{"compound": "CuPt-ordered InP0.5As0.5", "method": "DFT (PBE)", "lattice parameter a [Å]": 4.284, "cell length c [Å]": 21.00, "density [g/cc]": 5.007, "average nearest-neighbor distance [Å]": 2.602, "min. internuclear distance [Å]": 2.579}
{"compound": "La2MnGa6", "system": "(111)-oriented film, thickness ≈ 10 Å, indices referred to the ordered cell, Ge substituted for the outermost Ga", "method": "DFT (PBEsol)", "average nearest-neighbor distance [Å]": 2.668, "vertical distance between the top and bottom atoms [Å]": 8.028, "substituent–host nearest-neighbor distance in the film [Å]": 2.527}
{"compound": "ZnSnI6", "system": "isolated sheet", "method": "HSE06@PBE", "calculated E_gap [eV]": 1.7}
{"compound": "monoclinic MgCdZnO3", "space_group": "Cm", "method": "DFT (PBE)", "calculated largest gap near EF [eV]": 0.784, "calculated HOMO-LUMO gap [eV]": 0.784}